DFT results

We ran RPBE ΔSCF on r2SCAN+rVV10 geometries on a surface Ru atom (bonded to 9 Ru, and to O and C of the adsorbate; 1.2 Å below the adsorbate-free surface's top heavy atom) beside intact adsorbed COS on O-precovered Ru(0001) (0.25 ML, hcp sites, 2×2) (coverage = 0.99/nm2) (remark: its lab check passed, but had no case like this; partly dissociated, with a bond stretched by over 18%; at best metastable, as a reacted form is lower) and found that its EB(Ru 3d5/2) (EF = 0, calibrated to one experimental line) is 279.66 eV and its ruthenium 3d5/2 core-electron binding energy shift (ΔCEBE) from the same level in the substrate is -0.33 eV.